AM05 predicts that a neutral silver antisite on the selenium site (AgSe) in Ba2Ag2SeTeF2 (P4mm) (32-atom simulation cell) (remark: doubtful) has a M_tot per cell of 1 Bohr magnetons. DFT-PBEsol gives sulfur at the chlorine position (SCl) (next to 1 Mg and 2 Mn) in a sheet of Mg2MnCl6 (on 1 of 18 sublattice sites) (remark: doubtful) a conduction band minimum below the vacuum level of 5.7 eV. DFT-r2SCAN predicts that a (100)-oriented surface of RhNi3 (Pmmn) (8.2 Å thick) has a surface energy σ of 2.0 J/m². DFT-r2SCAN predicts that a neutral Sb interstitial in LiMnSb (P4/nmm) (24-atom cell) (remark: doubtful: the moment doesn't fit the electron count, so bands are partly filled on this k-mesh) has a M_tot per cell of 0.556 Bohr magnetons and a maximum atom-resolved spin moment of 4.260 Bohr magnetons. DFT-r2SCAN gives As substituting for Ti in TiRh3 (Pm-3m) (1 in 8) a density of states within about 0.4 eV of the Fermi energy of 0.787 states/eV per atom. DFT-PBEsol predicts that SnPb5O8 (P2/m) has a hole effective mass (harmonic mean over directions) of 0.414 m0, a 50th-percentile optical transition energy of 5.196 eV and a mixing enthalpy with respect to Pbam Pb3O4 and Pbam Sn3O4 of -97.91 meV/atom. DFT (LDA) gives Zr2Ag2In3Sn (Fmmm) a density of states within about 0.4 eV of the Fermi energy of 0.375 states/eV per atom. DFT-r2SCAN gives nickel at the cobalt position (NiCo) (site 4 of 5) in Co5Pt7 (Cm) (on 1 of 15 sublattice sites) a length of lattice vector a of 11.32 angstrom, a lattice constant b of 3.816 angstrom, a c-axis lattice parameter of 8.501 angstrom, a ⟨d⟩ from the doped site to its 12 NNs of 2.617 angstrom and an atomic volume change ΔΩ/Ω0 of -0.320 %. HISS predicts that the (100) surface of Hg2ZnS3 (Cmc21) (18.1 Å film) has a computed band gap of 2.1 eV. DFT-PBEsol predicts that silicon at the phosphorus position (SiP) (site 3 of 3) in Al3NP2 (P-4m2) (on 1 of 16 sublattice sites) has a computed gap between the highest occupied and lowest unoccupied levels of 0.000 eV. DFT-HSE06 gives hafnium at the tantalum position (HfTa) (site 1 of 2) in TiTaC (R3m) (on 1 of 8 sublattice sites) a density of states within about 0.4 eV of the Fermi energy of 0.423 states/eV per atom. DFT-HSE06 predicts that antimony at the bismuth position (SbBi) in BaPd4BiP2 (P4/mmm) (on 1 of 4 sublattice sites) has a density of states within about 0.4 eV of the Fermi energy of 0.459 states/eV per atom. DFT-r2SCAN gives a (101)-oriented surface of Y5Sc4In4 (I4/m) (8.8 Å thick) a density of states within about 0.2 eV of the Fermi energy of 1.315 states/eV per atom. r2SCAN+D3(BJ)-ATM gives a (100)-oriented surface of ScAgGa (Immm) (6.7 Å thick) a density of states within about 0.2 eV of the Fermi energy of 0.914 states/eV per atom. DFT-PBEsol gives boron at the carbon position (BC) in Ti4NbC4 (I4/m) (on 1 of 16 sublattice sites) an energy of substitution of 1.1 eV. DFT-PBEsol predicts that a (11-20)-oriented surface of RuCo2Ni2Al5 (Cm) (8.1 Å thick) has a surface energy σ of 2.1 J/m².